First-principles data

NaLiBeF4 (No. 82)
functional: r2SCAN meta-GGA
calculated density: 2.49 g/cm3
energy relative to the most stable decomposition products: 38 meV atom⁻¹
cohesive energy: 4.68 eV/atom